Calculated properties

the vapor-phase ligand metathesis of YCl₃ with AlH(CH₃)₂ giving YHCl₂ and Al(CH₃)₂Cl was studied in CCSD(T)//ωB97X-D3(BJ) (remark: not checked against measurements), where its enthalpy change of the reaction at 298 K equals 61.2 kJ/mol.